| Formula | Symmetry | System | Method | Remark | Result |
|---|---|---|---|---|---|
| Sr4LiAg3Te4F4 | I-42m | - | PET-MAD-S 1.6 (machine-learned potential) | - | volume 22.7 Å³ per atom |
| Ca2AuGa intermetallic | P4/mmm | (110) face, 10.1 Å film | mBEEF | - | density of states N(E) averaged over approximately E_F ± 0.2 eV 0.567 states/eV per atom |
| RbCaBrI2(010) | P2_1/m | 4.6 Å film | GAM | - | calculated direct gap E_g,dir 3.765 eV |
| ordered InP0.5As0.5(110) | P4/mmm | 11.1 Å film | r²SCAN | - | mean distance to the closest neighbouring atom 2.734 angstrom; distance between the top and bottom atomic planes of the slab 8.751 angstrom; shortest interatomic contact 2.669 angstrom |
| ScRu3Sn2 intermetallic | P-3m1 | (10-10) face, 7.8 Å film | HSE06 | doubtful: it includes the strain energy of another functional's geometry | surface energy σ 2.29 J/m2 |
| strontium calcium gold silicide (SrCaAuSi3) | Fmmm | Sr_Ca[0], 24-atom cell | r²SCAN | - | density of states N(E) averaged over approximately E_F ± 0.4 eV 0.195 states/eV per atom |
| Pd2AgCu5 intermetallic | I4/mmm | V_Pd[0], 32-atom cell | HSE06 | - | density of states N(E) averaged over approximately E_F ± 0.4 eV 0.232 states/eV per atom |
| yttrium aluminum nitride (YAlN2) | Pna2_1 | (100) face, 11.9 Å film | HISS+SOC | - | calculated direct gap E_g,dir 2.653 eV |
| RuCo3Cu intermetallic | R3m | (11-20) face, 3.8 Å film | r²SCAN | - | magnetization M 1.31 μB per atom |
| manganese aluminum tin carbide (Mn4AlSnC2) | P-6m2 | - | r²SCAN | not the ground state | lattice constant a 2.969 angstrom; cell parameter along the c axis 12.96 angstrom |
| tantalum niobium molybdenum sulfide (Ta3NbMoS10) | R3m | - | r²SCAN | - | density of states N(E) averaged over approximately E_F ± 0.4 eV 0.516 states/eV per atom |
| V6RhSi | Pm-3 | Sn substituting for Si, 1 in 4 | PBEsol | - | substitution energy 1.71 eV |
| Ag8In intermetallic | I4/mmm | (100) face, 17.3 Å film | PBEsol | - | work function φ 4.26 eV |
| Ag2Cu3Al intermetallic | P2/m | (001) face, 13.1 Å film | LDA | - | density of states N(E) averaged over approximately E_F ± 0.2 eV 0.286 states/eV per atom |
| francium lutetium sulfide (FrLuS2) | P6_3/mmc | - | HSE06 | - | formation enthalpy -1.94 eV per atom |
| barium iridium phosphide (BaIrP) | P2_13 | Se_P, 1 in 8 | HSE06 | - | density of states N(E) averaged over approximately E_F ± 0.4 eV 0.200 states/eV per atom |